We ran r2SCAN on Sc<sub>2</sub>HfTi<sub>2</sub>C<sub>4</sub> (space group C2/m, monoclinic) (remark: the magnetic order is undecided) and found that its largest site-resolved magnetic moment is 0.05 μB, its magnetization is 0.07 T and its absolute spin polarisation at the Fermi level is 45 %.
We ran r2SCAN+U on LiNd3CuHf(SO4)4(TeO3)4 (space group P1) (remark: 4f moments left out; the magnetic order is undecided) and found that its largest site-resolved magnetic moment is 0.72 μB, its magnetization is 0.02 T and its E(lowest non-FM order) − E(FM) is 0.0 meV per magnetic atom.